{"formula": "reaction Si(CH3)3(N(C(CH3)(NCH(CH3)2))(CH(CH3)2))* → Si(CH3)2(N(C(CH3)(NCH(CH3)2))(CH(CH3)2))* + CH3* on Co(0001)", "xc": "r2SCAN+rVV10//rev-vdW-DF2", "remark": "not checked against measurements", "reaction energy at infinite separation of the adsorbed species [eV]": -1.08}
{"formula": "alpha-Al₂O₃", "case": "Ge_Al-Ge_Al associate, ground-state configuration in each charge state", "xc": "DD-r2SCAN", "remark": "not checked against measurements", "relaxation volume in charge state 0 [Å^3]": 12.4, "slope of the defect formation energy versus biaxial strain in the (001) plane (tensile positive) for charge state 0 [meV/%]": -409, "slope of defect formation energy vs. axial tensile strain, uniaxial stress in the [100] direction, q = 0 [meV/%]": -144}
{"formula": "Rh_Ir in IrAl(110) (Al/Ir-terminated, site depth 4.4 Å)", "xc": "BEEF-vdW on rescaled rev-vdW-DF2 geometries", "remark": "the same calculation in rev-vdW-DF2 missed its lab check on pure metals", "E_f(Rh_Ir) with respect to solid Rh and Ir [eV]": -0.24}
{"formula": "a-In–Ga–Zn–O with cation ratio In:Ga:Zn = 2:1:3", "case": "Zn atom (bonded to 5 O at 2.00 to 2.17 Å), pristine, quenched model 6", "xc": "r2SCAN", "remark": "such values missed their lab check; a learned potential made the glass", "⁶⁷Zn quadrupole coupling C_Q (eQV_zz/h) [MHz]": 11.4, "quadrupole asymmetry parameter η": 0.35}
{"formula": "Ta", "sg": "P4₂/mnm", "case": "Beᵢ defect", "xc": "r2SCAN", "remark": "not checked against measurements", "heat of solution of Be from bulk beryllium [eV]": 1.42}
{"formula": "gaseous Zr(NMe2)3(O2CH)", "case": "name: tris(dimethylamido)(formato)zirconium", "xc": "PBE0-D3(BJ)//ωB97X-D3(BJ)", "remark": "not checked against measurements", "vertical ionization potential [eV]": 7.49, "IE_ad [eV]": 6.68}
{"formula": "wurtzite GaN", "sg": "P6₃mc", "case": "Mn_Ga-Al_Ga associate, charge +1, spin 3/2, about C1 symmetry, nucleus: N with 1 Mn at 1.88 Å and 3 Ga at 2.00 to 2.01 Å, 1.88 Å from the atom with the most spin", "xc": "HSE06", "nitrogen-14 hyperfine interaction tensor eigenvalue closest to zero [MHz]": -0.72, "intermediate-magnitude principal value of the ¹⁴N hyperfine tensor [MHz]": -2.20, "¹⁴N hyperfine A-tensor eigenvalue with the largest absolute value [MHz]": -8.98, "core polarisation term of the ¹⁴N isotropic HFCC [MHz]": 2.12}
{"formula": "SiH₃SiH₂SiH₂ on Co/Si-terminated CoSi(100) at an EtCp precoverage of 1.9 per nm²", "case": "surface cell area 1.56 nm²", "xc": "optB88-vdW//rev-vdW-DF2", "remark": "the same calculation in rev-vdW-DF2 missed its lab check on clean surfaces; an adsorbate has partly split; an adsorbed state may be short-lived; the clean surface was searched harder than the layer; the clean surface's cell may differ in width", "ΔE_ads relative to the clean surface (positive = weaker adsorption) [eV]": 0.24}
{"formula": "cubic ZnSe", "case": "C_Se defect, net charge -2 e", "xc": "HSE06 (partly with r2SCAN force constants) + T-matrix", "remark": "not checked against measurements; the defect's scattering is probably a little low; a charged defect's resonance can depend on the cell's size", "lowest resonance frequency of phonon scattering from scattering phase shifts, sharp and broad resonances alike [THz]": 3.1}
{"formula": "Ru(10-10) with 1.1 Cl/nm² on the terrace", "case": "etch step *RuOCl + *Cl → RuOCl2(g) (the Ru is an adatom, and takes Cl from the terrace), 0.92 nm² surface cell", "xc": "transition-state theory on RPBE//r2SCAN+rVV10", "remark": "not checked against measurements; its electronic state is in doubt; r2SCAN+rVV10's magnetism here may be an artefact; the products lie above the transition state", "log10 of the rate constant for crossing the barrier (in s⁻¹) at 25 °C": 5.3, "log10 of the rate constant for crossing the barrier (in s⁻¹) at 250 °C": 8.5, "log10 of the rate constant for crossing the barrier (in s⁻¹) at 600 °C": 10.2}
{"formula": "TaSi₂", "sg": "P6₂22", "case": "Sᵢ defect, alternative low-energy site, S coordinated by 4 Si and 3 Ta, 0.83 Å from the nearest ideal Si position, with host Si displaced off-lattice", "xc": "PBEsol on rescaled r2SCAN geometries", "remark": "not checked against measurements", "energy relative to r2SCAN's most stable site (S next to 3 Si and 4 Ta, host Si displaced off the lattice sites), without zero-point energy [eV]": 0.07}
{"formula": "ZB GaAs", "case": "Liᵢ-Zn_Ga associate, charge 0, atom: Zn with 4 As at 2.43 to 2.50 Å and 1 Li at 2.79 Å, part of the defect", "xc": "r2SCAN", "Zn Bader charge q (ground state) [e]": 0.52}
{"formula": "c-BAs", "case": "Mn_B defect, ground-state configuration in each charge state", "xc": "r2SCAN", "remark": "not checked against measurements", "relaxation volume in charge state +1 with the Fermi level at the valence band maximum [Å^3]": 15.5, "relaxation volume at charge +1, Fermi level at the bottom of the conduction band [Å^3]": 14.4, "(dE_f/dε_∥)_min over orientations, (001) biaxial strain, tension positive, q = +1, E_F = E_VBM [meV/%]": -255, "largest (most positive) strain derivative of the formation energy among defect orientations, (001) biaxial tension, charge state +1, Fermi level at the valence band maximum [meV/%]": -187, "dE_f/dε for uniaxial stress ∥ [110] (ε > 0 in tension, q = +1, E_F = E_VBM, min. over orientations) [meV/%]": -178, "upper limit over orientations of the formation energy vs. tensile strain slope, uniaxial stress along [110], charge +1, Fermi energy at the valence band edge [meV/%]": -72}
{"formula": "ferroelectric Pca2_1 Hf₀.₅Zr₀.₅O₂(001) film sandwiched between W(110) electrodes under short-circuit conditions", "case": "thickness 8 cation planes, ordered alloy, bcc W at the film's in-plane lattice, abrupt single-domain model, polarization from the cubic fluorite reference, at the top interface outermost cations entirely V plus 1/2 O per outermost cation, P pointing down, away from the top interface", "xc": "r2SCAN+rVV10", "remark": "not checked against measurements", "ratio of the out-of-plane polarization in the middle of the film to that of the bulk [%]": 100}
{"formula": "MFM capacitor at 0 V (ferroelectric: Pca21 Hf₀.₅Zr₀.₅O₂ (001), both electrodes: Si-terminated CoSi₂ (001))", "case": "8 cation planes thick, ordered alloy, fluorite-type CoSi2 strained to fit the film, abrupt single-domain model, polarization counted from cubic fluorite, with 1/2 O removed for each outermost cation at its top interface", "xc": "LDA on r2SCAN+rVV10 geometries", "remark": "not checked against measurements; the electrode is strained by up to 5.1%; such voltages were far off in lab checks, mostly with the wrong sign", "built-in voltage V_bi (top minus bottom electron barrier, D = 0) [V]": 0.01}
{"formula": "bare InP(110)", "case": "band of the torsion of CH3 bonded to N (mixed with the skeletal bend at N bonded to two C and In; skeletal bend at In bonded to N and three P; one mode per cell) at the reacting site after the step SiMe3(NMe2) → SiMe3* + NMe2*, 1.5 nm² cell", "xc": "r2SCAN+rVV10", "remark": "the product may have lower forms", "fraction of the band's vibrational character from the assigned motion [%]": 45}